First-principles data

At the r²SCAN+rVV10 with HSE06 band edges level, K3OI(110) on top of rubidium iodate (11-20) shows a valence-band offset (K3OI minus RbIO3) of 3.07 eV and a conduction-band offset (K3OI minus RbIO3) of 1.83 eV.